First-principles data

* monoclinic wolframite NbScO4: the RPA on two polymorphs (on r2SCAN's orbitals) ΔE_RPA (this structure minus the other) -34 meV atom⁻¹
* NaGaO2 [R-3m]: the RPA on two polymorphs (on r2SCAN's orbitals) ΔE_RPA (this structure minus the other) 22 meV atom⁻¹